1. Al₃Ga₄As₇ (R3m), R3m ordered phase, 14% dissimilar pairs: DFT (PBEsol) mean electron effective mass 0.06 electron masses
2. Ga₂AlNBi₂ (I4̄m2): r2SCAN meta-GGA density of states within about 0.2 eV of the Fermi level 0.374 states/eV per atom
3. bcc Ni: PW91 net magnetic moment 0.53 μB per atom [measured: Ni (bcc, Im-3m): saturation moment per atom 0.52 μB (film, grown on GaAs(100), thickness up to 3.5 nm)]
4. Co₂RhPt (R3̄m): SCAN net magnetic moment 1.23 μB per atom
5. SnSi₃CGe₃ (Cm), (001) plane strained biaxially by +1.5%: DFT (PBEsol) lattice constant a 12.75 Å, lattice constant b 3.898 Å, lattice constant c 6.573 Å, density 4.476 g/cm³, mean distance to the nearest neighbour 2.198 Å, shortest distance from Si to its first shell of neighbours 1.910 Å
6. Ge₂SiN₄ (P2₁/m), +3% biaxial strain parallel to (001), zero out-of-plane strain: HSE06@PBE calculated smallest direct gap 4.053 eV
7. HfZrCN (Cm), (010) plane strained biaxially by +3%: revPBE volume 13.1 Å³ per atom
8. vacancy-ordered double perovskite PtRb₂Br₆ (Fm3̄m), lattice parameters set to K₂PtBr₆ values: GLLB-SC mean electron effective mass 0.56 electron masses